Calculated properties

Crystal; Case; Theory; Remark; Result
a-InGaZnO4 cooled at a rate of 3 × 10¹² K/s; "Ga atom (bonded to 4 O; 2.87 Å from the defect) at an O vacancy holding one H (charge +1; as H on metal; the missing O was bonded to 1 Ga and 2 Zn; nearest metals Ga at 1.5 Å, Zn at 2.0 Å, Zn at 2.6 Å, Ga at 2.9 Å and Ga at 2.9 Å)"; HSE06 on r2SCAN geometries; "such values missed their lab check; a learned potential made the glass; includes a lasting rearrangement of the glass"; NQCC C_Q for Ga-71 -14.2 MHz
Ga-substituted wurtzite Al0.67Sc0.33N (8.33% cation-site substitution); (0001) monodomain film, in-plane biaxial strain -2%, a single quasi-random Al28Sc16Ga4N48 configuration; r2SCAN+rVV10; -; "clamped-ion term e33^(0) -0.69 C m⁻²; e33, ionic part 2.43 C m⁻²; elastic stiffness coefficient C33, clamped-ion contribution 393 GPa"
wurtzite AlN alloyed with Mg and Zr at 8.33% and 8.33% of the cation sites, respectively; (0001) monodomain film, in-plane biaxial strain -2%, a single quasi-random Al40Mg4Zr4N48 configuration; r2SCAN+rVV10; -; "clamped-ion term e33^(0) -0.56 C m⁻²; e33, ionic part 2.05 C m⁻²; elastic stiffness coefficient C33, clamped-ion contribution 466 GPa"
the gas-phase reaction ScCp2(SiH3) → ScCp2 + SiH3; -; a collision-limit estimate on PBE0-D3(BJ); not checked against measurements; "log10 of the upper limit to the high-pressure-limit rate constant (s⁻¹) at 200 °C -8.3; log10 of the upper limit to the high-pressure-limit rate constant (s⁻¹) at 300 °C -3.7; log10 of the upper limit to the high-pressure-limit rate constant (s⁻¹) at 400 °C -0.6"
Y-substituted wurtzite Al0.67Sc0.33N (8.33% cation-site substitution); stress-free, Al28Sc16Y4N48 SQS supercell, one configuration; hybrid DFT (HSE06); the same calculation in r2SCAN+rVV10 missed its lab check; kt² 22.6 %
gaseous Pt(OH)2; name: dihydroxoplatinum; ωB97X-D3(BJ); a ground state's spin is unsure; "E_ZPE 0.690 eV; lowest harmonic vibrational wavenumber 90 1/cm; max. harmonic vib. freq. 3903 1/cm"
the reaction MoN(CO)2* → Mo(CO)2* + N* on Mo/N-terminated β-Mo2N(001); -; harmonic transition-state theory on optB88-vdW//rev-vdW-DF2; "the same calculation in rev-vdW-DF2 missed its lab check on barriers; the barrier may be far too high, as the path may not begin at the reactant's lowest pose"; "log10 k_fwd (s⁻¹) at 200 °C 4.5; log10 k_fwd (s⁻¹) at 300 °C 6.0; log10 k_fwd (s⁻¹) at 400 °C 7.0"
zinc(II) oxide (ZnO); sodium–hydrogen complex (Na_{Zn}–H_{i}), Cs geometry, charge q = 0; PBEsol at r2SCAN's lattice; -; "bond length r(H–O) in the defect centre 0.990 Å; H···O distance from the defect H atom to the nearest acceptor it points toward 2.131 Å"
the gas-phase reaction SiCl3CH2CHCH2 → CH2CHCH2 + SiCl3; -; optB88-vdW//PBE0-D3(BJ); not checked against measurements; reaction enthalpy at 298 K 287.1 kJ/mol
clean Mo(110) surface; reaction HfCp2Cl2 → Hf(C5H5)2Cl* + Cl* (HfCp2Cl2 = dichlorobis(cyclopentadienyl)hafnium), supercell area of 1.12 nm²; rev-vdW-DF2//r2SCAN+rVV10; not checked against measurements; energy change of reaction from isolated reactants to adsorbed products -2.25 eV
an isolated pair of neutral Ne and Ta atoms; lowest electronic state found, classical scattering by the repulsive part of the potential, by centre-of-mass energy; scalar-relativistic LDA; not checked against measurements; "transport cross section at 100 eV 3.22 Å²; transport cross section at 300 eV 1.93 Å²; transport cross section at 1000 eV 1.02 Å²; transport cross section at 3000 eV 0.508 Å²"
isolated slab with 8 metal-atom layers built from bulk ferroelectric Pca21 ZrO2 in the (011) orientation; polar axis along c, 2 H2O adsorbed on each surface per 38 Å² cell; PBEsol on r2SCAN+rVV10 geometries; "not checked against measurements; includes the effect of the field from its faces' net charge; it may have no barrier to the lower form; only metastable"; "surface excess energy per unit area relative to the parent crystal and gaseous H2O at 0 K, averaged over both sides 0.283 J/m^2; relative energy (references: bulk monoclinic P21/c and free H2O, 0 K) 135.9 meV per cation"